{"formula": "hexagonal rhenium", "sg": "P63/mmc", "case": "Sc_Re at the (0001) I2 stacking fault", "xc": "r²SCAN", "remark": "not checked against measurements", "segregation energy at the site closest to the fault plane (negative = bound) [eV]": -0.741}
{"formula": "cubic ruthenium aluminide", "sg": "Pm-3m", "case": "Al vacancy at the antiphase boundary on (110), R = 1/2[1-11], after in-plane sliding away from the ideal structure", "xc": "r²SCAN", "remark": "not checked against measurements; the reference site may not be converged; this method probably overstates the magnetism", "segregation energy at the site closest to the fault plane (negative = bound) [eV]": -0.862}